At the harmonic transition-state theory on RPBE//rev-vdW-DF2 level, the reaction MoF6* → MoF5* + F* on Mo(110) precovered with 10.7 O per nm² (1.12 nm² cell) (remark: the layer has a lower arrangement that the search missed; the layer rearranges into a higher form than its reference, and a lower one may exist; any barrier to entering the layer is left out) shows a log10 of the reaction probability per collision from the gas (300 °C, if the layer doesn't block it) of -5.0.